## Ca2AlCrF10 (P-1)
MS0 results
remark: doubtful: it includes the strain energy of another functional's geometry
energy of mixing from CaCrF5 and CaAlF5 in the C2/c structure: 0.965 meV/atom